Calculated properties

Calculations on a (001)-oriented Pd₂Mg surface (Pnma) (16.2 Å thick) with rev-vdW-DF2 (remark: doubtful: it includes the strain energy of another functional's geometry) yield a surface energy σ of 1.61 J m⁻².
Calculations on a (100)-oriented AlHf₄P surface (I422) (9.8 Å thick) with MACE-MPA-0 (machine-learned potential) yield a surface energy σ of 2.03 J m⁻².